First-principles data

* bare Ru(0001), surface Ru atom (bonded to 9 Ru, and to Cl of the adsorbate; level with the adsorbate-free surface's top heavy atom; one of 4 alike) beside intact adsorbed HfCp2Cl2, coverage 0.99 per nm²: r2SCAN on r2SCAN+rVV10 geometries (remark: at best metastable, as a reacted form is lower) net Bader charge of the ruthenium atom in the ground state 0.05 e, atoms-in-molecules (AIM) charge on Ru with the core vacancy present and its charge counted -0.23 e
* clean RuAl(110) slab, surface Ru atom (bonded to H, 6 Al and 4 Ru, and to C of the adsorbate; 0.1 Å above the adsorbate-free surface's top heavy atom; one of 2 alike) beside reacted InMe3 (split into CH3In (on Al and Ru) and 2 × CH3 (on Al and Ru)), adsorbate coverage of 1.00 per nm²: r2SCAN on r2SCAN+rVV10 geometries (remark: other products may be lower) net Bader charge of the ruthenium atom in the ground state -1.57 e, atoms-in-molecules (AIM) charge on Ru with the core vacancy present and its charge counted -1.43 e, difference between the highest and lowest initial-state Ru 3d5/2 shifts of like atoms 0.08 eV